We ran PBEsol on HSE06 geometries on the H_i–V_B complex in c-boron nitride (charge 0, spin 1, about C3v symmetry, nucleus: B with 4 N at 1.56 Å, 2.89 Å from the atom with the most spin, mean of 3 alike) and found that its isotropic ¹¹B hyperfine coupling a is -1.08 MHz, its axial ¹¹B hyperfine coupling b (A∥ = a + 2b) is 0.33 MHz, its quadrupole coupling eQVzz/h of ¹¹B is -0.02 MHz and its net spin on the atom (in its Voronoi cell) is -0.001 electrons.